Computed values

formula	symmetry	case	functional	remark	result
alpha-Al2O3	R-3c, #167	substitutional As on the Al site (As_Al), net magnetization 0 μB (q = 0), 1 μB (q = -1)	DD-r²SCAN	other motions may carry the capture; such barriers missed their lab check, and real ones can be far lower	Marcus-theory energy barrier to hole capture, initial charge -1 1.87 eV
diamond cubic Si	Fd-3m, #227	Al–Al complex (Al_Si–Al_Si), net magnetization 0 μB (q = 0), 1 μB (q = -1)	DD-r²SCAN	such barriers missed their lab check, and real ones can be far lower	E_b (Marcus), electron capture, q = 0 0.37 eV; Marcus-theory energy barrier to hole capture, initial charge -1 0.05 eV
monoclinic HfO2	-	hafnium–oxygen divacancy (V_Hf–V_O), O site in a shell of 3 Hf, mean radius 2.08 Å, charge states 0 and -1 with net moments of 0 μB and 1 μB respectively, the 0 state being metastable	DD-r²SCAN	a lower electronic state was found; one charge is never the lowest (negative U); the carrier changes its orbital on the way; one vibration describes it poorly; such barriers missed their lab check, and real ones can be far lower	E_b (Marcus), electron capture, q = 0 0.06 eV
beta-Ga2O3	-	substitutional vanadium on the Ga site, Ga site in a shell of 4 O, mean radius 1.84 Å, charge states +2 and +1 with net moments of 0 μB and 1 μB respectively, the +1 state being metastable	DFT (r2SCAN)	such barriers missed their lab check, and real ones can be far lower	E_b (Marcus), electron capture, q = +2 0.03 eV
wurtzite BeO	-	H in an interstitial position (H_i), spin state with total moment 0 μB for defect charge +1 and 1 μB for defect charge 0, metastable form of the defect at charge 0	HISS	one charge is never the lowest (negative U); the carrier changes its orbital on the way; such barriers missed their lab check, and real ones can be far lower	E_b (Marcus), electron capture, q = +1 0.01 eV; classical activation energy for hole capture at charge 0, from the CC diagram 1.74 eV; Marcus-theory energy barrier to hole capture, initial charge 0 1.27 eV
wurtzite AlN	P63mc, #186	Si–vacancy complex (Si_Al–V_N), spin state with total moment 1 μB for defect charge +3 and 0 μB for defect charge +2, metastable form of the defect at charge +3	DFT (r2SCAN)	one charge is never the lowest (negative U); the pair isn't bound at some charges; one charge would lose its carrier to a band; from an extrapolated curve; such barriers missed their lab check, and real ones can be far lower	Marcus-theory energy barrier to hole capture, initial charge +2 0.31 eV
zinc-blende CdTe	-	substitutional Pb on the Cd site (Pb_Cd), net magnetization 0 μB (q = +2), 1 μB (q = +1)	hybrid DFT (HSE06)	such barriers missed their lab check, and real ones can be far lower	E_b (Marcus), electron capture, q = +2 1.31 eV; classical activation energy for hole capture at charge +1, from the CC diagram 0.04 eV; Marcus-theory energy barrier to hole capture, initial charge +1 0.04 eV
3C-SiC	F-43m	Au on Si's site, net spin 3 μB at charge 0 and 2 μB at charge -1	DD-r²SCAN	the spin is unsure; such barriers missed their lab check, and real ones can be far lower	E_b (Marcus), electron capture, q = 0 0.25 eV; Marcus-theory energy barrier to hole capture, initial charge -1 2.42 eV
2H-WSe2	P63/mmc	interstitial H, net spin 0 μB at charge +1 and 1 μB at charge 0	HISS	the carrier changes its orbital on the way; such barriers missed their lab check, and real ones can be far lower	E_b (Marcus), electron capture, q = +1 0.00 eV; Marcus-theory energy barrier to hole capture, initial charge 0 0.34 eV
wurtzite GaN	P63mc, #186	S–vacancy complex (S_N–V_N), net magnetization 0 μB (q = +2), 1 μB (q = +1)	DD-r²SCAN	the pair isn't bound at some charges; such barriers missed their lab check, and real ones can be far lower	E_b (Marcus), electron capture, q = +2 0.04 eV; classical activation energy for hole capture at charge +1, from the CC diagram 1.24 eV; Marcus-theory energy barrier to hole capture, initial charge +1 1.06 eV
hexagonal La2O3	-	substitutional Ni on the La site (Ni_La), spin state with total moment 2 μB for defect charge -1 and 1 μB for defect charge -2, metastable form of the defect at charge -2	HISS	it has rearranged away from the named sites; one vibration describes it poorly; the host also self-traps holes; such barriers missed their lab check, and real ones can be far lower	Marcus-theory energy barrier to hole capture, initial charge -2 1.04 eV
InGaZnO4	P2/m, #10	Al–vacancy complex (Al_Zn–V_Ga), no cation disorder, net spin moment per supercell 1 μB in charge state +1 and 0 μB in charge state 0	DFT (r2SCAN)	one charge is never the lowest (negative U); the spin is unsure; from an extrapolated curve; such barriers missed their lab check, and real ones can be far lower	E_b (Marcus), electron capture, q = +1 0.00 eV; classical activation energy for hole capture at charge 0, from the CC diagram 0.03 eV; Marcus-theory energy barrier to hole capture, initial charge 0 0.06 eV
MgO	Fm-3m	C on O's site, net spin 1 μB at charge +3 and 2 μB at charge +2, in a metastable form at charge +3	DD-r²SCAN	it has rearranged away from the named sites; one charge is never the lowest (negative U); one vibration describes it poorly; such barriers missed their lab check, and real ones can be far lower	E_b (Marcus), electron capture, q = +3 1.86 eV; classical activation energy for hole capture at charge +2, from the CC diagram 0.01 eV; Marcus-theory energy barrier to hole capture, initial charge +2 0.00 eV
zinc-blende InP	F-43m	Re on In's site, net spin 2 μB at charge +2 and 1 μB at charge +1	DFT (r2SCAN)	such barriers missed their lab check, and real ones can be far lower	E_b (Marcus), electron capture, q = +2 1.97 eV; classical activation energy for hole capture at charge +1, from the CC diagram 0.00 eV; Marcus-theory energy barrier to hole capture, initial charge +1 0.00 eV
Cu2O	Pn-3m, #224	substitutional Zn on the Cu site (Zn_Cu), net magnetization 0 μB (q = +1), 1 μB (q = 0)	DFT (r2SCAN)	other motions may carry the capture; one vibration describes it poorly; such barriers missed their lab check, and real ones can be far lower	E_b (Marcus), electron capture, q = +1 0.06 eV
wurtzite ZnO	-	substitutional Fe on the Zn site (Fe_Zn), net magnetization 5 μB (q = +1), 4 μB (q = 0)	hybrid DFT (HSE06)	from an extrapolated curve; such barriers missed their lab check, and real ones can be far lower	E_b (Marcus), electron capture, q = +1 0.21 eV; Marcus-theory energy barrier to hole capture, initial charge 0 0.67 eV
3C-GaP	-	substitutional Sb on the Ga site (Sb_Ga), net magnetization 0 μB (q = +2), 1 μB (q = +1)	DD-r²SCAN	such barriers missed their lab check, and real ones can be far lower	E_b (Marcus), electron capture, q = +2 0.98 eV; classical activation energy for hole capture at charge +1, from the CC diagram 0.57 eV; Marcus-theory energy barrier to hole capture, initial charge +1 0.52 eV
cubic Y2O3	Ia-3	interstitial O, net spin 1 μB at charge -1 and 0 μB at charge -2	hybrid DFT (HSE06)	one charge is never the lowest (negative U); the host also self-traps holes; such barriers missed their lab check, and real ones can be far lower	Marcus-theory energy barrier to hole capture, initial charge -2 0.01 eV
anatase (TiO2)	-	substitutional Cr on the Ti site (Cr_Ti), net magnetization 2 μB (q = 0), 3 μB (q = -1)	HISS	the carrier changes its orbital on the way; the host also self-traps holes; such barriers missed their lab check, and real ones can be far lower	Marcus-theory energy barrier to hole capture, initial charge -1 0.12 eV
zinc-blende GaAs	-	C–vacancy complex (C_As–V_As), spin state with total moment 0 μB for defect charge 0 and 1 μB for defect charge -1, metastable form of the defect at charge 0	DD-r²SCAN	one charge is never the lowest (negative U); other motions may carry the capture; such barriers missed their lab check, and real ones can be far lower	Marcus-theory energy barrier to hole capture, initial charge -1 0.24 eV
antiferrodistortive SrTiO3	-	substitutional Re on the Ti site (Re_Ti), net magnetization 1 μB (q = +2), 2 μB (q = +1)	DFT (r2SCAN)	the carrier changes its orbital on the way; depends on the cell's size; may include a distortion of the host itself; such barriers missed their lab check, and real ones can be far lower	E_b (Marcus), electron capture, q = +2 0.01 eV; Marcus-theory energy barrier to hole capture, initial charge +1 0.39 eV
ZnTe	F-43m	Sb on Zn's site, net spin 0 μB at charge +1 and 1 μB at charge 0	DD-r²SCAN	other motions may carry the capture; one vibration describes it poorly; such barriers missed their lab check, and real ones can be far lower	Marcus-theory energy barrier to hole capture, initial charge 0 0.15 eV
ordered Hf0.5Zr0.5O2	Pc, #7	oxygen–zirconium divacancy (V_O–V_Zr), O site, 2 Hf + 2 Zr neighbours at a mean 2.19 Å, net moment 0 μB at charge +2 and 1 μB at charge +1, metastable form at charge +1	DD-r²SCAN	a lower electronic state was found; one vibration describes it poorly; the carrier changes its orbital on the way; such barriers missed their lab check, and real ones can be far lower	E_b (Marcus), electron capture, q = +2 0.12 eV